- N3NbTi2 [P-3m1], (10-10)-oriented surface, 5.2 Å film: LDA WF 4.05 eV
- FeNi2Pd [I4/mmm], (100)-oriented surface, 3.6 Å film: PBEsol WF 4.87 eV
- Al2Ti [Fm-3m], (111)-oriented surface, 17.8 Å film: vdW-DF-cx WF 4.24 eV
- NbSSe, freestanding sheet: PBE (remark: doubtful) WF 5.99 eV